Compound  Symmetry  System  Method  Computed band gap [eV]  measured
triclinic Ag2AlGaSe6Zn2  P1  uniaxially strained by -1.5% along [010]  HISS  1.72  -
2H-barium nickelate  -  -  SCAN  1.91  -
trigonal CoIr2PdSi2  P3m1  -  HSE06  0.00  -
HgCd4S3Se2  Imm2  on the lattice of HgZn4S3Se2  PBEsol  0.73  -
tetragonal HgMgTe4Zn2  I-4  -  mBJ  1.74  -
C6H2Cl2O4  P21/c  -  HSE06+D3(BJ)  1.87  -
monoclinic IrSnTe4  P2/m  -  LDA  0.00  -
cubic LaNi7O12  Im-3  at 6 GPa  PBEsol+DMFT  0.00  -
tetragonal ordered Ga0.2Al0.8As  I-4m2  under uniaxial strain of +2% in the [110] direction, other dimensions fixed  B3PW91  2.41  -
RbUO3Cl  P21/m  +1% uniaxial strain along [100]  SOGGA11-X  6.25  -
tetragonal AlCuSiTe4  I-4  -3% biaxial strain parallel to (001)  HSE06  1.64  -
Zr4ZnCd  P4/nmm  -  TM  0.00  -
tetragonal GeHfNbTi  P4mm  -  r²SCAN+SOC  0.00  -
orthorhombic Al5CdSr4  Amm2  -  HSE06  0.00  -
trigonal Fe5Sn  P-3m1  (0001) biaxial strain, ε∥ = -4.5%, ε⊥ = 0  PBEsol+DMFT  0.00  -
LaRhGa4Si2  P4/mmm  -  r²SCAN  0.00  -
cubic perovskite strontium stannate  -  +1.5% biaxial strain parallel to (111)  BLYP+D3(BJ)  0.28  unstrained SrSnO3 (Pnma): band gap = 4.16 eV
tetragonal AlTiV  I4mm  keeping the CoVAl lattice  optB88-vdW  0.00  -
triclinic C10H6I6N2O2  P-1  -  DD-PBE0  2.92  -
rhombohedral AlInTe6Zn3  R3  -  r²SCANh  2.07  -
tetragonal Hf5Te4  I4/m  -0.5% biaxial strain parallel to (001)  PBEsol  0.00  -
monoclinic ruthenium(VIII) oxide  C2/c  -2% biaxial strain parallel to (100)  HSE06+D3(BJ)  3.43  -
Ag2MgI4  Cmmm  -  r²SCAN0  2.64  -
monoclinic C2IKN2  C2/m  uniaxially strained by +1% along [010]  HSE06  5.91  -